DFT results

## α-Ga2O3 (R-3c) containing 2.6×10²¹ cm⁻³ substitutional Cl on O sites (4.17% site fraction), neutral dopants in a periodic supercell, undoped r2SCAN lattice parameters, without SOC
LAK on r2SCAN geometries results
remark: not checked against measurements
penetration of the Fermi level into the rigid conduction band of the undoped host filled with as many electrons: 1.784 eV
Fermi-level density of states N(EF) for the same number of electrons in rigid host bands: 3e+21 per eV per cm³

## CH3CH2CH2C* → CH3CH2CHC* + H* on Al/Cu-terminated η2-CuAl(001) (axes b < c < a)
harmonic transition-state theory on rev-vdW-DF2 results
remark: this method missed its lab check on barriers
base-10 logarithm of the forward reaction rate constant in s⁻¹ at 200 °C: 2.5
base-10 logarithm of the forward reaction rate constant in s⁻¹ at 300 °C: 4.4
base-10 logarithm of the forward reaction rate constant in s⁻¹ at 400 °C: 5.7
common logarithm of the rate constant of the back reaction in s⁻¹ per site, at 300 °C and unit coverages: 7.7

## Si(100)-(2×1), with one F on each dimer atom, one impact of a neutral 50 eV Ar atom, incident along the normal, aimed at a point 0.1 Å from the highest Si atom, on a line that passes 0.59 Å from F 1.5 Å above the top and 0.10 Å from Si at the top, slab at 0 K, depths below the host's highest atom, negative above it
r2SCAN molecular dynamics results
remark: one trajectory, not a mean
E_kin,slab(t = 245.9 fs): 11.80 eV
E_kin,slab(t = 453.7 fs): 10.62 eV

## TiB2 (titanium diboride) (#191), Sn impurity, rich limits from the elemental reference phases or the onset of spontaneous vacancy formation, neglecting secondary compound phases
DFT (r2SCAN) results
remark: this method missed its lab check; may not be converged with the cell's size; this route is in doubt
equilibrium activation energy Q for diffusion via Ti vacancies in the Ti-rich limit, measured from its lowest-energy site: 10.91 eV
equilibrium activation energy Q for diffusion via Ti vacancies in the B-rich limit, measured from its lowest-energy site: 7.02 eV